| crystal | symmetry | theory | result |
|---|---|---|---|
| Co2CeGeSi | No. 107 | SCAN | density of states within about 0.2 eV of the Fermi energy 0.923 states/eV per atom; spin polarization near EF 21.69 %; largest atomic spin magnetic moment 0.739 μB |
| Nb2Hf2C3N | No. 160 | PET-MAD-S 1.6 (machine-learned potential) | bulk modulus 249 GPa |